DFT results

[CCSD(T)//ωB97X-D3(BJ)] electron-attachment-induced cleavage of vapor-phase SiHBr into neutral SiBr and the atomic hydrogen anion (remark: not checked against measurements): minimum energy thermochemically required for the reaction at 0 K = 2.35 eV
[PBEsol + non-self-consistent spin-orbit coupling on rescaled r²SCAN geometries] Os (P6_3/mmc, hexagonal), freestanding (0001) thin film (t = 2.38 nm), 11 ML, T = 300 K, I ∥ [11-20] (remark: not checked against measurements): ballistic conductance per unit width for a Fermi level shift of -0.2 eV = 36.8 G₀/nm, ballistic conductance per unit width for a Fermi level shift of -0.1 eV = 37.5 G₀/nm, ballistic conductance per unit width for a Fermi level shift of +0.1 eV = 37.6 G₀/nm, ballistic conductance per unit width for a Fermi level shift of +0.2 eV = 38.6 G₀/nm
[HSE06 on r²SCAN+rVV10 geometries] AlN in the sodium chloride structure with Ca occupying 18.8% of the cation positions and 6.25% of the N positions left vacant to balance the charge, relaxed lattice parameters and positions (zero stress), one Al39Ca9N45 SQS, no configurational averaging (remark: not checked against measurements): valence-band maximum relative to that of the wurtzite phase, aligned at the anions = 0.33 eV, conduction band minimum relative to that of the wurtzite phase, anion-aligned = 1.47 eV
[rev-vdW-DF2] MeOH adsorbed on Ir(111), with a quarter layer of O in fcc hollows (2×2), coverage 0.98 × 10¹⁴ cm⁻², molecular state (remark: not checked against measurements): adsorption energy (negative if bound) = -0.88 eV